DFT results

| formula | system | method | remark | absolute ²H quadrupole coupling constant C_Q, averaged over 12 sites [MHz] | ²H C_Q magnitude (min. of 12 sites) [MHz] | maximum magnitude of the ²H quadrupolar coupling constant C_Q over 12 sites [MHz] | SD (1σ) of abs(C_Q) for ²H over 12 sites [MHz] |
|---|---|---|---|---|---|---|---|
| amorphous oxide with a metal composition of In:Ga:Zn = 4:2:3 | H on metal at an O vacancy holding two H (charge 0) | LAK on r2SCAN geometries | such values missed their lab check, which had only other elements; a learned potential made the glass | 0.062 | 0.035 | 0.097 | 0.020 |